formula; system; method; remark; E_B(Br 3d5/2) − E_B(Br 3d5/2, Br bonded to Si in SiBr4 gas) [eV]
HfO2 (amorphous, 6.7 surface OH per nm²); "Br atom (bonded to Si; accepting an H bond from O; one of 3 alike) of intact adsorbed SiBr4, adsorbed at an areal density of 0.84/nm²"; PBEsol ΔSCF on r2SCAN+rVV10 geometries; "not checked against measurements; one small patch, and a learned potential made the glass; at best metastable, as a reacted form is lower"; -3.49